r2SCAN predicts that rhombohedral IrNiSi4 (R-3m, No. 166) (+1.6% uniaxial strain along [0001], other dimensions held) has a density of states within about 0.2 eV of the Fermi energy of 0.188 states/eV per atom.
r2SCANh gives XeN2O4F2 (P-1) a calculated energy gap of 3.3 eV.
r2SCAN+rVV10 gives orthorhombic Ta6W5Nb (Immm, No. 71) a ΔH_f of -0.1 eV atom⁻¹.
rVV10 predicts that monoclinic C16H10ZnN4S4 (C2, No. 5) has a ΔH_f of 0.0 eV atom⁻¹.
AM05 predicts that rhombohedral Ca2AuO2I (R-3m, No. 166) has a calculated energy gap of 2.3 eV.
SevenNet-l3i5 (machine-learned potential) predicts that monoclinic Fe2Pt3Co7 (C2/m, No. 12) has a volume per atom of 12 Å³/atom.
MACE-MPA-0 (machine-learned potential) predicts that tetragonal SrTi2HfO6 (P4/mmm, No. 123) has a ΔH_f of -2.9 eV atom⁻¹.
HSE06 predicts that cubic CsVN2 (Fd-3m, No. 227) has a calculated smallest direct gap of 1.279 eV.
rev-vdW-DF2 gives monoclinic Sr2MgCl6 (C2/m, No. 12) (remark: without LO-TO splitting) a highest phonon wavenumber at q = 0 (without LO–TO splitting) of 399 cm-1.
rVV10 predicts that orthorhombic Sn3Si (Imm2, No. 44) (at 1.5 GPa) has a calculated energy gap of 0.0 eV.
PBEsol gives Fe2YO (Imma) (-1% uniaxial strain along [010]) a net magnetic moment μ of 0.2 μB per atom.
MS-PBEl gives monoclinic Yb3Ag2HgGe3 (Cm, No. 8) (remark: doubtful: it includes the strain energy of another functional's geometry) a relative energy vs. Amm2 ordering of 2.944 meV per atom.
MACE-MPA-0 (machine-learned potential) gives trigonal YSc2Te3 (P-3m1, No. 164) (remark: without LO-TO splitting) a highest phonon wavenumber at q = 0 (without LO–TO splitting) of 172 cm-1.
HSE06+D3(BJ) gives monoclinic C12H8AgN5O3 (C2, No. 5) a m_e* of 2.90 m_0.
HSE06 predicts that tetragonal Ti5Mo2 (I4/mmm, No. 139) has a ΔH_f of 0.0 eV atom⁻¹.
HSE06 predicts that Sc6TeS4 (C2/m) has a calculated energy gap of 0.0 eV.
MGGAC predicts that orthorhombic Sr2NiAuAl4 (Amm2, No. 38) has a density of states within about 0.2 eV of the Fermi energy of 0.425 states/eV per atom.
PBEsol+D3(BJ) gives CdSiN2 (I-42d) (-2.4% biaxial strain in the (001) plane) a calculated smallest direct gap of 2.544 eV.
LMBJ gives S2As2O9 (P21/c) (at 1 GPa) a m_e* of 1.82 m_0.
r2SCAN gives tetragonal Mo5Ni4 (I4/mmm, No. 139) (+1% uniaxial strain along [110]) a volume per atom of 13 Å³/atom.
HSE12 predicts that tetragonal In5PSb4 (I-4, No. 82) (at 3 GPa) has a calculated energy gap of 1.0 eV.
RS-DDH predicts that Lu2C3N6 (C2/m) has a calculated smallest direct gap of 4.430 eV.
MVS gives CdAg3 (P63/mmc) a density of states within about 0.2 eV of the Fermi energy of 0.241 states/eV per atom.
LDA (VWN) predicts that wurtzite zinc telluride has a m_e* of 0.07 m_0. In the lab, ZnTe (cubic (Td), F-43m) shows an electron mass of 0.12 m_e (single crystal).
r2SCAN gives monoclinic Rb3KBe2Pb2 (Pm, No. 6) a volume per atom of 37 Å³/atom.
HSE06 gives K2SnBrI3 (I4mm) a calculated energy gap of 1.3 eV.
HSE06 gives tetragonal CoAg (P4/nmm, No. 129) (remark: doubtful: it includes the strain energy of another functional's geometry) a ΔH_f of 0.2 eV atom⁻¹.
r2SCAN gives Ba2SrCaP2O (Cmme) a m_e* of 0.26 m_0.
PBEsol gives orthorhombic manganese tetraboride (MnB4) (Pnnm, No. 58) (+2.25% uniaxial strain along [100]) a net magnetic moment μ of 0.1 μB per atom.
r2SCAN predicts that orthorhombic Lu2SSe2 (Immm, No. 71) (+1% uniaxial strain along [001]) has a m_e* of 0.39 m_0.
HSE06 predicts that cubic ScAuLiAl (F-43m, No. 216) has a calculated smallest direct gap of 1.495 eV, a hole effective mass m_h* harmonically averaged over directions of 0.347 m_0, an arithmetic mean of the Voigt and Reuss shear moduli of 66.03 GPa, a Hill Young's modulus E_H of 161.8 GPa, a stiffness matrix element C11 of 151.4 GPa and a stiffness matrix element C12 of 71.77 GPa.
HSE06 predicts that orthorhombic Pb4SSe2Te (Cmme, No. 67) has an optical absorption threshold at 10 per micron of 1.788 eV, a reflectivity at 589 nm of 51.10 %, a real refractive index (589 nm) of 5.686, a real refractive index (193 nm) of 0.793 and a k (193 nm) of 1.418.